Computed values

TaNiSi in F-43m, +2% biaxial strain in the (001) plane, other dimensions held by DFT (LDA) -> density of states within about 0.2 eV of the Fermi level 0.764 states/eV per atom, mean Fermi velocity 3.724 10⁵ m/s, energy relative to the unstrained cell 16.17 meV/atom, mean in-plane stress, positive in tension 8.629 GPa
Ta₄W₄CuRu in Cmmm by DFT (LDA) (remark: doubtful: it includes the strain energy of another functional's geometry) -> energy of mixing from Ta2W2Ru and Ta2W2Cu in the I4/mmm structure 24.15 meV/atom
Li in Im3̄m, uniaxial strain ε = -1.2% along [001] by rev-vdW-DF2 -> computed band gap 0.00 eV; vs observed: unstrained Li (bcc, Im-3m): band gap = 0 eV (a metal, no gap)
KScSSe in P3m1 by DFT (LDA) -> computed smallest direct gap 1.901 eV